DFT results

* AgPuSe<sub>2</sub> [P-42<sub>1</sub>m]: r²SCAN+rVV10 electron mass (in the ab plane) 3.6 m_e, electron mass (along c) 5.7 m_e
* C<sub>14</sub>H<sub>14</sub>CdO<sub>8</sub> [P-1]: r²SCAN+rVV10 electron mass (at 5° from [1−10]) 3.4 m_e, electron mass (at 5° from [110]) 7.5 m_e
* triclinic CsGeVF₆ [P1]: r²SCAN+U electron mass (at 2° from b) 40 m_e
* NaIn(SeO<sub>4</sub>)<sub>2</sub> [C2/m]: DFT (r2SCAN) electron mass (along b) 0.38 m_e, electron mass (at 4° from the normal to the bc plane) 0.56 m_e, electron mass (at 4° from c) 0.75 m_e
* CoTaS4 [Pmn21]: r²SCAN+rVV10 electron mass (along a) 0.44 m_e, electron mass (along c) 2.9 m_e, electron mass (along b) 7.9 m_e
* Tl3BO3 [P63/m]: DFT (r2SCAN) electron mass (in the ab plane) 0.35 m_e, electron mass (along c) 0.49 m_e
* LaInOSe<sub>2</sub> [P4/nmm]: DFT (r2SCAN) electron mass (in the ab plane) 0.75 m_e, electron mass (along c) 6.4 m_e
* GdMo<sub>16</sub>O<sub>44</sub> [P1]: r²SCAN+U electron mass (along [110]) 0.83 m_e, electron mass (along [101]) 2.7 m_e
* KPdPaTe<sub>3</sub> [Cmcm]: r²SCAN+rVV10 electron mass (along a) 5.9 m_e
* K<sub>2</sub>PdBr<sub>2</sub>Cl<sub>2</sub> [Pmm2]: r²SCAN+rVV10 electron mass (along b) 0.61 m_e, electron mass (along c) 0.64 m_e, electron mass (along a) 6.7 m_e
* AgCuSe [Cmcm]: DFT (r2SCAN) electron mass (along b) 0.18 m_e, electron mass (along a) 0.52 m_e, electron mass (along c) 0.53 m_e
* CsRb<sub>2</sub>CuO<sub>2</sub> [I4/mmm]: r²SCAN+rVV10 electron mass (in the ab plane) 0.61 m_e, electron mass (along c) 0.36 m_e
* Gd5Mo2O12 [P1]: r²SCAN+U electron mass (at 16° from [110]) 4.8 m_e, electron mass (at 12° from [1−10]) 5.3 m_e, electron mass (at 12° from the normal to the ab plane) 12 m_e
* tetradymite-type Bi<sub>2</sub>TeSe<sub>2</sub>: r²SCAN+rVV10 electron mass (in the ab plane) 0.13 m_e, electron mass (along c) 0.78 m_e
* Rb2TaBr5Cl [I4mm]: r²SCAN+rVV10 electron mass (in the ab plane) 1.9 m_e, electron mass (along c) 1.1 m_e
* Li<sub>2</sub>La<sub>2</sub>O<sub>2</sub>TeSe [P4mm]: DFT (r2SCAN) electron mass (in the ab plane) 0.57 m_e, electron mass (along c) 0.99 m_e
* SrYCuS3 [Pnma]: DFT (r2SCAN) electron mass (along b) 0.38 m_e, electron mass (along c) 0.95 m_e, electron mass (along a) 1.1 m_e
* KLiCoO3 [Cmcm]: r²SCAN+U electron mass (along c) 0.80 m_e, electron mass (along a) 0.98 m_e
* K<sub>3</sub>Er(SO<sub>4</sub>)<sub>3</sub> [Pc]: DFT (r2SCAN) electron mass (at 6° from the normal to the bc plane) 0.62 m_e, electron mass (at 6° from c) 0.64 m_e, electron mass (along b) 0.77 m_e
* Cs<sub>4</sub>RbReO<sub>6</sub> [C2/m]: DFT (r2SCAN) electron mass (at 14° from [101]) 0.73 m_e, electron mass (along b) 0.92 m_e, electron mass (at 12° from [10−1]) 1.3 m_e
* Na<sub>5</sub>VO<sub>5</sub> [Pbcm]: DFT (r2SCAN) electron mass (along c) 9.1 m_e, electron mass (along a) 10 m_e, electron mass (along b) 26 m_e
* Sr<sub>2</sub>MnSnO<sub>6</sub> [P4/mmm]: r²SCAN+U electron mass (in the ab plane) 0.27 m_e
* NaAgInF6 [P42nm]: DFT (r2SCAN) electron mass (in the ab plane) 13 m_e, electron mass (along c) 42 m_e
* BaCaCoN<sub>2</sub> [C2/m]: DFT (r2SCAN) electron mass (at 3° from a) 0.76 m_e, electron mass (along b) 1.5 m_e, electron mass (at 3° from the normal to the ab plane) 2.0 m_e
* C<sub>6</sub>H<sub>4</sub>Cl<sub>2</sub>MnN<sub>2</sub> [P2<sub>1</sub>/c]: r²SCAN+rVV10 electron mass (at 2° from the normal to the bc plane) 1.6 m_e, electron mass (at 2° from c) 2.9 m_e, electron mass (along b) 6.7 m_e
* ZnBeS<sub>2</sub> [R3m]: DFT (r2SCAN) electron mass (in the ab plane) 0.45 m_e, electron mass (along c) 0.35 m_e
* C12H16N6O2 [C2/c]: r²SCAN+rVV10 electron mass (at 5° from c) 2.5 m_e, electron mass (at 5° from the normal to the bc plane) 9.8 m_e
* C14H17BrCl2N2S [P-1]: r²SCAN+rVV10 electron mass (at 9° from [1−10]) 3.1 m_e, electron mass (at 25° from the normal to the bc plane) 6.4 m_e, electron mass (at 13° from c) 19 m_e
* Cs<sub>2</sub>ReBrCl<sub>5</sub> [I4mm]: r²SCAN+rVV10 electron mass (in the ab plane) 2.3 m_e
* RbTlBeCl<sub>4</sub> [P2<sub>1</sub>/m]: r²SCAN+rVV10 electron mass (at 6° from the normal to the ab plane) 1.7 m_e, electron mass (along b) 2.5 m_e, electron mass (at 6° from a) 3.2 m_e
* K<sub>2</sub>LiNpSe<sub>4</sub> [P2/m]: r²SCAN+rVV10 electron mass (along b) 2.2 m_e, electron mass (at 9° from [10−1]) 43 m_e
* Mg<sub>2</sub>Ni<sub>2</sub>Ta<sub>2</sub>O<sub>9</sub> [P-3c1]: r²SCAN+U electron mass (in the ab plane) 14 m_e, electron mass (along c) 4.0 m_e